Computed values

Formula; Space group; Case; Functional; Remark; Result
Pd1 Se4 Sn1; -; 2D slab; r²SCAN; -; "unit-cell parameter a 3.772 Å; b lattice parameter 6.491 Å; geometric thickness (center to center of the outermost atoms) 3.013 Å"
trigonal Ge2 S1 Se1; P3m1, #156; neutral S-on-Se antisite (site 1 of 3), 48-atom supercell, referenced to the pure elements; LDA; doubtful: it includes the strain energy of another functional's geometry; defect formation energy -0.18 eV
monoclinic Ge1 Hf3 O8; P2/m, #10; neutral O vacancy (site 4 of 4), 24-atom host supercell; HSE06; -; "average outward displacement of the defect's nearest neighbors -0.021 Å; largest displacement of a host atom 0.069 Å"
cubic Mo1 Nb1 Rh1 Ta1; F-43m, #216; neutral Mo-on-Ta antisite, 32-atom supercell, referenced to the pure elements; AM05; doubtful: it includes the strain energy of another functional's geometry; defect formation energy 0.98 eV
monoclinic As3 Bi1 S6; P21/m, #11; -; HSE06+D3; -; computed band gap 1.40 eV
Pt4Ag2Se5S; Cm; -; GGA-PBEsol; -; formation energy -0.30 eV per atom
monoclinic Ga1 Nb5 Sn2; C2/c, #15; neutral Nb vacancy (15-fold site), 32-atom host supercell; HSE06; -; N(E) within ~0.4 eV of EF 0.487 states/eV per atom
triclinic Ag5 Au3 O8; P-1, #2; -; MACE-MPA-0 (machine-learned potential); -; formation energy -0.17 eV per atom